Q: What does HSEsol give for a two-dimensional structure of LiAlP2S6 [C2/c, monoclinic] (2 layers)?
A: The ionization potential is 7.11 eV.

Q: What does r2SCAN+SOC give for the TiWB2 (010) surface [Pmc2_1, orthorhombic] (4.5 Å film)?
A: The work function φ is 4.46 eV.

Q: What does PBEsol give for a N-for-Se substitution (NSe) (site 4 of 5) in a sheet of Pt4S3Se5 (20% N) (remark: doubtful)?
A: The work function φ is 5.04 eV.

Task: estimate the HSE06 result for the Zr2Ge (100) surface [I4/mmm, tetragonal] (5.8 Å film).
Answer: computed electronic band gap 0.00 eV